Calculated properties

bare, step-free CuAl₂-type Ta₂Si(101) surface with Ta as the terminating layer, cleaved so that the top layer lies 0.34 Å above the next layer, (Si), 1×1 cell by PBEsol + Boltzmann transport (remark: the same calculation in r2SCAN missed its lab check on pure metals) => 1 - p (0 for a specular surface) 0.777, resistivity increase due to surface scattering times film thickness, per surface, for thick films, averaged over the direction of current flow 26.98 μΩ cm nm, surface-scattering contribution to the resistivity–thickness product per surface, thick-film limit, current along [010] 25.34 μΩ cm nm, surface-scattering contribution to the resistivity–thickness product per surface, thick-film limit, current along [101̄] 28.61 μΩ cm nm, diffuse fraction (1 − p) for the unrelaxed atomic positions, 0 for mirror-like reflection 0.788, slope of film resistivity versus inverse thickness per surface, thick-film limit, if surface scattering were fully diffuse 34.74 μΩ cm nm
Ta/Al(111) interface with fcc Al and a thin melt-quenched Ta layer, 29 atoms/nm² layer, averaged over 2 samples, 111 Å² surface cell by PBEsol + Boltzmann transport (remark: the same calculation in r2SCAN missed its lab check; a learned potential made the layer; so thin a layer can crystallize, which makes the result depend on the cell) => 1 - p (0 for a specular surface) 0.963, thickness-normalized surface resistivity contribution, Δρ·t per surface, thick film 8.60 μΩ cm nm
bcc W(110) roughened by 0.5 monolayer of its own atoms on random lattice sites, 2-sample average, 114 Å² lateral cell by LAK + Boltzmann transport (remark: the same calculation in r2SCAN missed its lab check) => 1 - p (0 for a specular surface) 0.651, resistivity increase due to surface scattering times film thickness, per surface, for thick films, averaged over the direction of current flow 10.63 μΩ cm nm, surface-scattering contribution to the resistivity–thickness product per surface, thick-film limit, current along [001] 14.47 μΩ cm nm, surface-scattering contribution to the resistivity–thickness product per surface, thick-film limit, current along [11̄0] 6.76 μΩ cm nm
CsCl-structured NiAl(110) with 1 Cl adatom/cell, in-plane cell area 93 Å² by PBEsol + Boltzmann transport (remark: the same calculation in r2SCAN missed its lab check on pure metals) => 1 - p (0 for a specular surface) 0.406, resistivity increase due to surface scattering times film thickness, per surface, for thick films, averaged over the direction of current flow 5.59 μΩ cm nm, surface-scattering contribution to the resistivity–thickness product per surface, thick-film limit, current along [001] 5.02 μΩ cm nm, surface-scattering contribution to the resistivity–thickness product per surface, thick-film limit, current along [11̄0] 6.14 μΩ cm nm, non-specular (diffuse) scattering cross section per defect 19.9 Å², added resistivity × thickness versus the clean surface, scaled to one defect per nm² 2.73 μΩ cm nm
C54 TiSi2(001) with a flat, clean surface, 157 Å² surface cell, with a the shortest axis and c the longest by PBEsol + Boltzmann transport (remark: the same calculation in r2SCAN missed its lab check on pure metals; the bare face reconstructs in this cell) => 1 - p (0 for a specular surface) 0.246, resistivity increase due to surface scattering times film thickness, per surface, for thick films, averaged over the direction of current flow 4.06 μΩ cm nm, surface-scattering contribution to the resistivity–thickness product per surface, thick-film limit, current along [100] 2.40 μΩ cm nm, surface-scattering contribution to the resistivity–thickness product per surface, thick-film limit, current along [010] 5.73 μΩ cm nm, diffuse fraction (1 − p) for the unrelaxed atomic positions, 0 for mirror-like reflection 0.091, slope of film resistivity versus inverse thickness per surface, thick-film limit, if surface scattering were fully diffuse 16.49 μΩ cm nm
face-centred cubic iridium (100) with 7.6 × 10¹⁸ carbon atoms per m², deposited randomly and annealed, 2-sample average, 118 Å² lateral cell by PBEsol+SOC + Boltzmann transport (remark: the same calculation in r2SCAN missed its lab check) => 1 - p (0 for a specular surface) 0.719, thickness-normalized surface resistivity contribution, Δρ·t per surface, thick film 5.53 μΩ cm nm
C11b MoSi2(100) with a flat, clean surface, (1×1) surface cell by LAK + Boltzmann transport (remark: the same calculation in r2SCAN missed its lab check on pure metals) => 1 - p (0 for a specular surface) 0.036, resistivity increase due to surface scattering times film thickness, per surface, for thick films, averaged over the direction of current flow 3.36 μΩ cm nm, surface-scattering contribution to the resistivity–thickness product per surface, thick-film limit, current along [010] 1.07 μΩ cm nm, surface-scattering contribution to the resistivity–thickness product per surface, thick-film limit, current along [001] 5.67 μΩ cm nm, diffuse fraction (1 − p) for the unrelaxed atomic positions, 0 for mirror-like reflection 0.049, slope of film resistivity versus inverse thickness per surface, thick-film limit, if surface scattering were fully diffuse 93.00 μΩ cm nm
C54 TiSi2(001) under a thin melt-quenched Ta layer, layer of 26 atoms per nm², mean of 2 samples, 157 Å² surface cell, with a the shortest axis and c the longest by PBEsol + Boltzmann transport (remark: the same calculation in r2SCAN missed its lab check on pure metals; a learned potential made the layer; the bare face reconstructs in this cell; so thin a layer can crystallize, which makes the result depend on the cell) => 1 - p (0 for a specular surface) 0.820, resistivity increase due to surface scattering times film thickness, per surface, for thick films, averaged over the direction of current flow 13.53 μΩ cm nm, surface-scattering contribution to the resistivity–thickness product per surface, thick-film limit, current along [100] 15.05 μΩ cm nm, surface-scattering contribution to the resistivity–thickness product per surface, thick-film limit, current along [010] 12.01 μΩ cm nm
D019 Al3Y(0001) with one adsorbed O atom per cell, in-plane cell area 137 Å² by r²SCAN + Boltzmann transport (remark: this method missed its lab check on pure metals; includes a change of the whole surface's reconstruction) => 1 - p (0 for a specular surface) 0.621, thickness-normalized surface resistivity contribution, Δρ·t per surface, thick film 37.22 μΩ cm nm, non-specular (diffuse) scattering cross section per defect 39.6 Å², added resistivity × thickness versus the clean surface, scaled to one defect per nm² 23.77 μΩ cm nm
hcp Ru(10-10) with a flat, clean surface, cut with its top layer 1.56 Å above the next, primitive surface cell by LAK + Boltzmann transport (remark: the same calculation in r2SCAN missed its lab check) => 1 - p (0 for a specular surface) 0.296, resistivity increase due to surface scattering times film thickness, per surface, for thick films, averaged over the direction of current flow 2.00 μΩ cm nm, surface-scattering contribution to the resistivity–thickness product per surface, thick-film limit, current along [12̄10] 2.39 μΩ cm nm, surface-scattering contribution to the resistivity–thickness product per surface, thick-film limit, current along [0001] 1.61 μΩ cm nm, diffuse fraction (1 − p) for the unrelaxed atomic positions, 0 for mirror-like reflection 0.257, slope of film resistivity versus inverse thickness per surface, thick-film limit, if surface scattering were fully diffuse 6.76 μΩ cm nm
Pd/Si-terminated Fe2P-type Pd2Si(0001) with a flat, clean surface, cut with its top layer 1.75 Å above the next (Pd/Si) layer, termination variant 2, primitive surface cell by r²SCAN + Boltzmann transport (remark: this method missed its lab check on pure metals) => 1 - p (0 for a specular surface) 0.118, thickness-normalized surface resistivity contribution, Δρ·t per surface, thick film 5.88 μΩ cm nm, diffuse fraction (1 − p) for the unrelaxed atomic positions, 0 for mirror-like reflection 0.100, slope of film resistivity versus inverse thickness per surface, thick-film limit, if surface scattering were fully diffuse 49.87 μΩ cm nm
CsCl-type RuAl(110) roughened by a two-layer-high mound of about one monolayer of its own atoms, in-plane cell area 101 Å² by LAK + Boltzmann transport (remark: the same calculation in r2SCAN missed its lab check on pure metals) => 1 - p (0 for a specular surface) 0.815, resistivity increase due to surface scattering times film thickness, per surface, for thick films, averaged over the direction of current flow 8.93 μΩ cm nm, surface-scattering contribution to the resistivity–thickness product per surface, thick-film limit, current along [001] 4.78 μΩ cm nm, surface-scattering contribution to the resistivity–thickness product per surface, thick-film limit, current along [11̄0] 13.08 μΩ cm nm
fcc Cu(110) roughened by a half-monolayer strip of its own atoms between two straight steps, distance between step edges ≈ 14.3 Å, surface repeat unit of 72 Å² by LAK + Boltzmann transport (remark: the same calculation in r2SCAN missed its lab check) => 1 - p (0 for a specular surface) 0.231, resistivity increase due to surface scattering times film thickness, per surface, for thick films, averaged over the direction of current flow 3.04 μΩ cm nm, thick-film resistivity increase times thickness per surface for current along [11̄0], parallel to the steps 0.83 μΩ cm nm, surface-induced resistivity increment times thickness, Δρs·d, per surface (thick film, transport along [001], perpendicular to the steps) 5.25 μΩ cm nm
fluorite-structured AuAl₂(110) with one hydrogen adatom in each surface cell, in-plane cell area 153 Å² by PBEsol + Boltzmann transport (remark: the same calculation in r2SCAN missed its lab check on pure metals; the bare face reconstructs in this cell) => 1 - p (0 for a specular surface) 0.392, resistivity increase due to surface scattering times film thickness, per surface, for thick films, averaged over the direction of current flow 6.89 μΩ cm nm, surface-scattering contribution to the resistivity–thickness product per surface, thick-film limit, current along [11̄0] 5.22 μΩ cm nm, surface-scattering contribution to the resistivity–thickness product per surface, thick-film limit, current along [001] 8.50 μΩ cm nm, non-specular (diffuse) scattering cross section per defect 15.9 Å², added resistivity × thickness versus the clean surface, scaled to one defect per nm² 2.79 μΩ cm nm
face-centred cubic rhodium (111) with 4.0 × 10¹⁸ oxygen atoms per m², deposited randomly and annealed, 2-sample average, 100 Å² lateral cell by PBEsol + Boltzmann transport (remark: the same calculation in r2SCAN missed its lab check) => 1 - p (0 for a specular surface) 0.895, thickness-normalized surface resistivity contribution, Δρ·t per surface, thick film 4.67 μΩ cm nm
C40 VSi2(0001) with a flat, clean surface, (1×1) surface cell by PBEsol + Boltzmann transport (remark: the same calculation in r2SCAN missed its lab check on pure metals; a lower electronic state was found but not used) => 1 - p (0 for a specular surface) 0.131, resistivity increase due to surface scattering times film thickness, per surface, for thick films, averaged over the direction of current flow 3.24 μΩ cm nm, (ρ − ρ_bulk)·t per surface of a thick film (current along the lower-ρ of two perpendicular surface axes) 2.44 μΩ cm nm, additional resistivity × thickness (Δρ·t) due to one surface of a thick film, with current flowing along the higher-resistance of two perpendicular surface axes 4.05 μΩ cm nm, diffuse fraction (1 − p) for the unrelaxed atomic positions, 0 for mirror-like reflection 0.149, slope of film resistivity versus inverse thickness per surface, thick-film limit, if surface scattering were fully diffuse 24.70 μΩ cm nm
Si-terminated C49 HfSi2(010) with a flat, clean surface, cut with its top layer 2.10 Å above the next (Hf) layer, primitive surface cell by PBEsol + Boltzmann transport (remark: the same calculation in r2SCAN missed its lab check on pure metals) => 1 - p (0 for a specular surface) 0.048, resistivity increase due to surface scattering times film thickness, per surface, for thick films, averaged over the direction of current flow 1.08 μΩ cm nm, surface-scattering contribution to the resistivity–thickness product per surface, thick-film limit, current along [001] 0.12 μΩ cm nm, surface-scattering contribution to the resistivity–thickness product per surface, thick-film limit, current along [100] 2.05 μΩ cm nm, diffuse fraction (1 − p) for the unrelaxed atomic positions, 0 for mirror-like reflection 0.037, slope of film resistivity versus inverse thickness per surface, thick-film limit, if surface scattering were fully diffuse 22.69 μΩ cm nm
Al-terminated L12 Al3Sc(100) with one adsorbed Cl atom per cell, in-plane cell area 134 Å² by LAK + Boltzmann transport (remark: the same calculation in r2SCAN missed its lab check on pure metals) => 1 - p (0 for a specular surface) 0.150, thickness-normalized surface resistivity contribution, Δρ·t per surface, thick film 4.03 μΩ cm nm, non-specular (diffuse) scattering cross section per defect 17.6 Å², added resistivity × thickness versus the clean surface, scaled to one defect per nm² 4.73 μΩ cm nm
CsCl-structured IrAl(110) with 1 Al adatom/cell, in-plane cell area 101 Å² by PBEsol + Boltzmann transport (remark: the same calculation in r2SCAN missed its lab check on pure metals; a wider cell would probably scatter more) => 1 - p (0 for a specular surface) 0.302, resistivity increase due to surface scattering times film thickness, per surface, for thick films, averaged over the direction of current flow 12.33 μΩ cm nm, surface-scattering contribution to the resistivity–thickness product per surface, thick-film limit, current along [001] 7.76 μΩ cm nm, surface-scattering contribution to the resistivity–thickness product per surface, thick-film limit, current along [11̄0] 16.75 μΩ cm nm, non-specular (diffuse) scattering cross section per defect 7.0 Å², added resistivity × thickness versus the clean surface, scaled to one defect per nm² 2.85 μΩ cm nm
Si-terminated fluorite NiSi2(111) with an ordered adlayer of one O atom per primitive surface cell, cleaved so that the top layer lies 0.78 Å above the next layer, (Ni), 1×1 cell by PBEsol + Boltzmann transport (remark: the same calculation in r2SCAN missed its lab check on pure metals; the layer's order was imposed; the layer has no moiré or disorder to scatter from) => 1 - p (0 for a specular surface) 0.539, thickness-normalized surface resistivity contribution, Δρ·t per surface, thick film 15.26 μΩ cm nm
clean ZrAl(001) surface (CrB-type structure), (1×1) surface cell by PBEsol + Boltzmann transport (remark: the same calculation in r2SCAN missed its lab check on pure metals) => 1 - p (0 for a specular surface) 0.059, resistivity increase due to surface scattering times film thickness, per surface, for thick films, averaged over the direction of current flow 1.32 μΩ cm nm, surface-scattering contribution to the resistivity–thickness product per surface, thick-film limit, current along [100] 0.35 μΩ cm nm, surface-scattering contribution to the resistivity–thickness product per surface, thick-film limit, current along [010] 2.30 μΩ cm nm, diffuse fraction (1 − p) for the unrelaxed atomic positions, 0 for mirror-like reflection 0.063, slope of film resistivity versus inverse thickness per surface, thick-film limit, if surface scattering were fully diffuse 22.34 μΩ cm nm
CsCl-type IrAl(110) under a thin melt-quenched Al2O3 layer, layer of 49 atoms per nm², mean of 2 samples, 101 Å² surface cell by PBEsol+SOC + Boltzmann transport (remark: the same calculation in r2SCAN missed its lab check on pure metals; a learned potential made the layer; a wider cell would probably scatter more) => 1 - p (0 for a specular surface) 0.372, resistivity increase due to surface scattering times film thickness, per surface, for thick films, averaged over the direction of current flow 16.13 μΩ cm nm, surface-scattering contribution to the resistivity–thickness product per surface, thick-film limit, current along [001] 12.08 μΩ cm nm, surface-scattering contribution to the resistivity–thickness product per surface, thick-film limit, current along [11̄0] 20.05 μΩ cm nm
I4/mmm Pt2Si(112) with one adsorbed F atom per cell, in-plane cell area 137 Å² by PBEsol + Boltzmann transport (remark: the same calculation in r2SCAN missed its lab check on pure metals) => 1 - p (0 for a specular surface) 0.774, resistivity increase due to surface scattering times film thickness, per surface, for thick films, averaged over the direction of current flow 23.36 μΩ cm nm, surface-scattering contribution to the resistivity–thickness product per surface, thick-film limit, current along [111̄] 20.11 μΩ cm nm, surface-scattering contribution to the resistivity–thickness product per surface, thick-film limit, current along [11̄0] 26.58 μΩ cm nm, non-specular (diffuse) scattering cross section per defect -0.8 Å², added resistivity × thickness versus the clean surface, scaled to one defect per nm² -0.25 μΩ cm nm
Al-terminated θ-CuAl2(100) with one adsorbed F atom per cell, cut with its top layer 1.09 Å above the next (Al) layer, 115 Å² surface cell by PBEsol + Boltzmann transport (remark: the same calculation in r2SCAN missed its lab check on pure metals; the bare face reconstructs in this cell) => 1 - p (0 for a specular surface) 0.463, resistivity increase due to surface scattering times film thickness, per surface, for thick films, averaged over the direction of current flow 6.54 μΩ cm nm, surface-scattering contribution to the resistivity–thickness product per surface, thick-film limit, current along [001] 5.25 μΩ cm nm, surface-scattering contribution to the resistivity–thickness product per surface, thick-film limit, current along [010] 7.81 μΩ cm nm, non-specular (diffuse) scattering cross section per defect -0.3 Å², added resistivity × thickness versus the clean surface, scaled to one defect per nm² -0.04 μΩ cm nm